CoAlGe in P4/nmm by GGA-PBEsol => cell volume per atom 13.9 Å³ per atom